{"formula": "monoclinic Y6SnSe2S3", "sg": "C2/m", "xc": "r²SCAN", "absorption of a small sphere in water (400 to 700 nm) [μm²/μm³]": 28, "absorption of a small sphere in water (700 to 1350 nm) [μm²/μm³]": 12}
{"formula": "orthorhombic Tm3Ir", "sg": "Pnma", "xc": "r²SCAN", "absorption of a small sphere in water (400 to 700 nm) [μm²/μm³]": 17, "absorption of a small sphere in water (700 to 1350 nm) [μm²/μm³]": 6.4}
{"formula": "tetragonal Y4Ni3Bi8", "sg": "P-4m2", "xc": "r2SCAN+rVV10", "absorption of a small sphere in water (400 to 700 nm) [μm²/μm³]": 19, "absorption of a small sphere in water (700 to 1350 nm) [μm²/μm³]": 5.7}
{"formula": "orthorhombic Mg8Pt2Cu", "sg": "Immm", "xc": "r²SCAN", "absorption of a small sphere in water (400 to 700 nm) [μm²/μm³]": 19, "absorption of a small sphere in water (700 to 1350 nm) [μm²/μm³]": 3.1}